DFT results

Ni3Pt2Au [P4/mmm]
functional: DFT-r2SCAN
saturation magnetization: 0.47 T
DOS spin polarization at E_F: -66 %

ScZnGa [P-6m2]
functional: DFT-r2SCAN
scandium electric field gradient (V_zz): -2.25 ×10²¹ V/m²
asymmetry parameter of the electric field gradient at Sc: 0.00
magnitude of the Sc quadrupole coupling constant: 12.0 MHz
maximum scandium nuclear quadrupole resonance (NQR) frequency: 2.57 MHz
zinc electric field gradient (V_zz): 5.00 ×10²¹ V/m²
asymmetry parameter of the electric field gradient at Zn: 0.00

SrIn2S4 [Fddd]
functional: r2SCAN+rVV10 shifted to the HSE06 gap
long-wavelength refractive index: 2.29
high-frequency dielectric constant: 5.24
n at 589 nm: 2.40
birefringence in the long-wavelength limit: 0.167
Δn(589 nm): 0.198
constringence: 15

Ni2CuZn4 [I4/mmm]
functional: DFT-r2SCAN
magnitude of the Cu quadrupole coupling constant: 21.6 MHz
maximum copper nuclear quadrupole resonance (NQR) frequency: 10.8 MHz
zinc electric field gradient (V_zz): 6.80 ×10²¹ V/m²
asymmetry parameter of the electric field gradient at Zn: 0.42
magnitude of the Zn quadrupole coupling constant: 20.1 MHz
maximum zinc nuclear quadrupole resonance (NQR) frequency: 5.83 MHz

NbNiGa [P-6m2]
functional: DFT-r2SCAN
average Bader charge of Nb: 1.02 e
average Bader charge of Ni: -0.65 e
average Bader charge of Ga: -0.37 e

Rh2Ga5 [C2/c]
functional: DFT-r2SCAN
elastic shear modulus: 58.7 GPa
tensile modulus: 150 GPa
negative ratio of transverse to axial strain: 0.28
mass density: 8.29 g/cm^3
bulk modulus: 109 GPa
universal anisotropy factor A_U: 0.70

K4As3 [Cmcm]
functional: r2SCAN+rVV10
spacing between the uppermost valence band and the next one of like spin: 0.04 eV

Mg5PdPt6 [Immm]
functional: DFT-r2SCAN
atomic volume: 15.4 Å^3/atom